Calculated properties

Y2NiRh4P3 (P-4m2)
functional: r²SCAN
ω_p: 2.68 eV
rms Fermi velocity ⟨v_F²⟩^(1/2): 2.82 ×10⁵ m/s
resistivity–mean free path product (ρλ): 22.1 ×10⁻¹⁶ Ω m²
lowest plasma frequency ω_p: 2.15 eV
maximum plasma energy ħω_p: 2.91 eV
resistivity × MFP along the best axis: 19.2 ×10⁻¹⁶ Ω m²

Tl2Sn2Si2O7 (P-3m1)
functional: r²SCAN
valence-band hole effective mass within the ab plane: 3.2 mₑ
hole effective mass along c: 1.3 mₑ

Ba3Mg7In2 (P2/m)
functional: r²SCAN
average atomic basin volume of barium from Bader analysis: 33.9 Å³
average atomic basin volume of magnesium from Bader analysis: 25.8 Å³
average atomic basin volume of indium from Bader analysis: 56.9 Å³

Ni2Pd5Au2 (P-1)
functional: r²SCAN
heat of formation: -0.01 eV/atom

SrMg2Ga (Cmcm)
functional: r²SCAN
ω_p: 3.58 eV
rms Fermi velocity ⟨v_F²⟩^(1/2): 5.13 ×10⁵ m/s
resistivity–mean free path product (ρλ): 21.2 ×10⁻¹⁶ Ω m²
lowest plasma frequency ω_p: 3.13 eV
maximum plasma energy ħω_p: 3.93 eV
resistivity × MFP along the best axis: 19.0 ×10⁻¹⁶ Ω m²

Ca2Au2Zn3 (C2/m)
functional: r²SCAN
elastic stiffness C44: 41.4 GPa
elastic stiffness C55: 21.4 GPa
elastic stiffness C66: 24.1 GPa
elastic stiffness C15: 2.3 GPa
elastic stiffness C25: -2.5 GPa
elastic stiffness C35: 8.4 GPa

La2NiSn2 (C2/m)
functional: r²SCAN
minimum nickel–tin bond distance d_min: 2.59 Å
minimum lanthanum–nickel bond distance d_min: 3.08 Å
minimum lanthanum–tin bond distance d_min: 3.16 Å

Rb2PdBi2 (Cmcm)
functional: r2SCAN+rVV10
occupation n_6p per Bi atom: 3.8
mean energy of the filled bismuth 6p states measured from the valence band edge: -1.58 eV